According to DFT-r2SCAN, Ta_Os at the (0001) I2 stacking fault in osmium in P6$_{3}$/mmc (remark: this method missed its lab check) has a Δγ per 1% of sites (dilute random solution estimate) of -13.3 mJ/m². At the DFT-r2SCAN level, Mo on Pt's site at the coherent twin boundary on (111) in Pt in Fm-3m (remark: this method missed its lab check; the reference site may not be converged) shows a Δγ per 1% of sites (dilute random solution estimate) of -3.6 mJ/m². According to DFT-r2SCAN, Co_Zr at the (0001) I2 stacking fault in zirconium in P6$_{3}$/mmc (remark: this method missed its lab check; a lower structure may be missing) has a Δγ per 1% of sites (dilute random solution estimate) of -8.7 mJ/m².